Simulation summary

## gallium oxide (Ga2O3) in P63mc
r²SCAN results
ρ_calc: 6.11 g cm⁻³
energy of cohesion: 4.90 eV per atom
experiment: Ga2O3 (C2/m): cohesive energy = 4.94 eV per atom (heats of formation); Ga2O3 (α, R-3c): density = 6.44 g/cm³ (X-ray density)

## Cu4Mn3FeIn8O20 in Pmm2, element: Mn
PBEsol+U+V (U and V by linear response) results
largest atomic magnetic moment from PBEsol+U+V: 3.74 μB

## Co3Ga2 in R-3m
GGA-PBEsol results
largest site-resolved magnetic moment: 1.27 μB
magnetization: 0.66 T
abs((N_↑ − N_↓)/(N_↑ + N_↓)) at EF: 54 %
magnetic energy difference ΔE = E_other − EFM (lowest-energy other order): 38 meV per magnetic atom

## GaAlS3 in Cc
HSE results
formation energy per atom: -1.0 eV per atom

## RbK2P in Fm-3m
LAK results
formation energy per atom: -0.3 eV per atom

## magnesium orthosilicate (Mg2SiO4) in P-3m1, (10-10) surface
r²SCAN results
surface energy per unit area: 1.6 J/m^2

## Ba2OTe in Cmcm
r²SCAN results
formation energy per atom: -2.4 eV per atom

## Cu3GaO6 in Ia-3
r²SCAN results
largest site-resolved magnetic moment: 0.90 μB
magnetization: 0.00 T
magnetic energy difference ΔE = E_other − EFM (lowest-energy other order): -25 meV per magnetic atom

## MnFeRu2Al2 in P4/mmm
r²SCAN results
incompressibility: 164 GPa

## CaAu3BiF2 in P4mm
r²SCAN results
ρ_calc: 10.03 g cm⁻³
formation energy with respect to competing phases: 401 meV per atom
energy of cohesion: 3.76 eV per atom
DOS at the Fermi level: 0.22 per eV per atom

## KLiO2 in Cmme
r²SCAN results
net magnetic moment μ: 0.0 Bohr magnetons per atom

## Sn2O4Se in P-3m1
r2SCAN+rVV10 results
remark: the magnetic order is undecided
largest site-resolved magnetic moment: 0.37 μB
magnetization: 0.05 T
abs((N_↑ − N_↓)/(N_↑ + N_↓)) at EF: 52 %
magnetic energy difference ΔE = E_other − EFM (lowest-energy other order): 0.0 meV per magnetic atom

## Ag2GaAlO4 in P2/c
r²SCAN results
cell volume per atom: 11 Å³ per atom

## MnWN2 (10-10) surface in P63/mmc
r²SCAN results
remark: perhaps lowered by a distortion
surface energy per unit area: 2.5 J/m^2

## cobalt monogermanide (CoGe) in C2/m
r²SCAN results
ρ_calc: 8.08 g cm⁻³
energy of cohesion: 4.25 eV per atom
experiment: CoGe (Ni3Sn4 type, C2/m): density = 8.24 g/cm³ (pycnometric)

## YMgIr2Zn2 in Imm2
r²SCAN results
incompressibility: 142 GPa

## NaTaWN4 in Pnma
r²SCAN results
cell volume per atom: 12 Å³ per atom

## Rh2MnAl in P4/mmm
r²SCAN results
formation energy per atom: -0.8 eV per atom

## Nb2ReN3 in P-62m
r²SCAN results
formation energy per atom: -0.8 eV per atom

## NaAl(CO3)2 in R-3
G0W0 with the Bethe-Salpeter equation (from r2SCAN) results
lowest zero-momentum exciton energy EX (G0W0/BSE): 6.27 eV
calculated binding energy of the exciton associated with the optical gap: 3.21 eV

## LiMgAlP2 in F-43m
r2SCANh results
cell volume per atom: 19 Å³ per atom

## Co2MnSiO6 in R3
r2SCAN+U results
formation energy per atom: -2.0 eV per atom

## Sn2Ge in P42/ncm
r²SCAN results
ρ_calc: 5.38 g cm⁻³
formation energy with respect to competing phases: 42 meV per atom
energy of cohesion: 3.42 eV per atom

## U2NiIr3 in P63/mmc
r²SCAN results
net magnetic moment μ: 0.6 Bohr magnetons per atom